Calculated properties

| formula | space group | system | method | remark | result |
|---|---|---|---|---|---|
| Co2PdSi2 | P4/mbm | - | DFT-r2SCAN | - | electron-phonon resistivity at 300 K 17.6 uOhm cm |
| MnGa | Pm-3m | - | HISS | without LO-TO splitting | highest phonon wavenumber at q = 0 (without LO–TO splitting) 174 cm-1 |
| Li2MgGeTe4 | I-4 | - | DFT-r2SCAN | - | Debye temperature (elastic) 172.9 K |
| CaScRh2 | P4/mmm | fixed CaYRh2 cell | DFT-HSE06 | doubtful | N(E) within ~0.2 eV of E_F 0.339 states/eV per atom; mean Fermi speed 6.614 10⁵ m/s |
| LuRuIn5 | P4/mmm | - | DFT-PBEsol | - | bulk modulus 83 GPa |
| Yb2BiTe | R-3m | - | rVV10+U | doubtful: it relaxed to a cell whose proportions differ from the given one's by over 8% | N(E) within ~0.2 eV of E_F 0.414 states/eV per atom; mean Fermi speed 4.987 10⁵ m/s |
| Mo2WB2 | P4/mbm | - | PET-MAD-S 1.6 (machine-learned potential) | - | wavenumber of the lowest-lying optical phonon at the Brillouin zone centre (negative if imaginary) 114.7 cm-1 |
| Na3Mg2BiO6 | C2/m | - | optB86b-vdW | - | E_f -2.05 eV per atom |
| Y6InBiO2 | Fm-3m | +1% [110] uniaxial strain | DFT-HSE06 | - | N(E) within ~0.2 eV of E_F 0.803 states/eV per atom; strain-induced change in total energy 0.483 meV per atom; longitudinal stress in uniaxial tension (+) or compression (−) 0.632 GPa |
| ordered Ba0.8Ca0.2S | I4/mmm | - | LMBJ | - | hole effective mass m_h* harmonically averaged over directions 0.901 m_0 |
| GaSi3C3N | Pm | - | DFT-HSE06 | - | calculated bandgap 3.62 eV |
| CaInGe | P3m1 | - | DFT-PBEsol | doubtful: differences from other cells or methods may come from unequal k-meshes, smearings or other settings | electron-phonon resistivity at 300 K 57.0 uOhm cm |
| Mg2HgZn3O6 | P3m1 | - | DFT-r2SCAN | without LO-TO splitting | highest phonon wavenumber at q = 0 (without LO–TO splitting) 639 cm-1 |
| Pb2ZnS3 | Immm | - | DFT-HSE06 | - | calculated bandgap 0.64 eV |
| YGaAl2 | P4/mmm | - | DFT-HSE06 | - | C33 143.9 GPa; C44 57.67 GPa; Poisson's ratio from the Hill-averaged bulk and shear moduli 0.195; polycrystalline longitudinal sound velocity 5.755 km/s; transverse sound velocity v_t of the polycrystalline aggregate 3.542 km/s; Debye temperature (elastic) 435.7 K |
| In5NP3As | Imm2 | -2% uniaxial strain along [100] | GFN1-xTB (tight binding) | - | strain-induced change in total energy 2.158 meV per atom; longitudinal stress in uniaxial tension (+) or compression (−) -1.413 GPa |
| Co2PtAl3 | P4/mmm | - | DFT (LDA) | - | mean atomic volume 12.0 Å³ per atom |
| Ga5P3Sb2 | Imm2 | - | DFT-HSE06 | - | calculated smallest direct gap 0.982 eV |
| ZrTaZn4 | F-43m | - | SCAN+rVV10 | doubtful: it includes the strain energy of another functional's geometry | E_f -0.23 eV per atom |
| Tl2Ga2Se3Te | R3m | biaxially strained by +1.6% in the (0001) plane | r2SCAN+D3(BJ) | - | calculated bandgap 0.22 eV |
| Sn2S2SeTe | P3m1 | - | DFT (LDA) | - | mean atomic volume 24.1 Å³ per atom |
| Ti2VCu | P4_2/mmc | fixed Ti2VAu cell | DFT-HSE06 | - | calculated bandgap 0.00 eV |
| Cd2Si2PSbAs2 | C2 | +2% uniaxial strain along [010], other dimensions held | PET-MAD-S 1.6 (machine-learned potential) | - | strain-induced change in total energy 2.788 meV per atom; longitudinal stress in uniaxial tension (+) or compression (−) 1.798 GPa |
| Ru3Mo3N4 | P4mm | - | PET-OMat-S (machine-learned potential) | - | mean atomic volume 11.1 Å³ per atom |
| Nb3CN2 | Ima2 | - | DFT-HSE06 | - | calculated bandgap 0.00 eV |
| double perovskite Cs2NaScBr6 | Fm-3m | - | r2SCAN+D3(BJ)-ATM | - | E_f -2.21 eV per atom |
| CuAg | Pmmn | - | PET-OMAD-S (machine-learned potential) | - | mean atomic volume 14.2 Å³ per atom |
| Ti3C2N | P-3m1 | - | DFT-r2SCAN | without LO-TO splitting | highest phonon wavenumber at q = 0 (without LO–TO splitting) 702 cm-1 |
| Sc2Al2GeO8 | C2/m | - | DFT (LDA) | - | calculated bandgap 3.42 eV |
| RbAgAsCl6 | C2 | - | DFT-PBEsol | - | bulk modulus 12 GPa |
| hafnium digermanide | Cmcm | -1% [001] uniaxial strain | HSE03+SOC | - | N(E) within ~0.2 eV of E_F 0.260 states/eV per atom |
| In5GaP6 | P31m | - | DFT-PBEsol | doubtful | relative permittivity ε_r (electronic contribution, averaged over directions) 10.87; mean phonon thermal conductivity κ_ph at a temperature of 300 K 36.12 W m-1 K-1; in-plane (⊥ c) lattice thermal conductivity at 300 K 35.97 W m-1 K-1; c-axis lattice thermal conductivity at 300 K 36.43 W m-1 K-1; κ_l,avg (300 K, no isotope scattering) 36.48 W m-1 K-1; static refractive index n(0) averaged over directions 3.297 |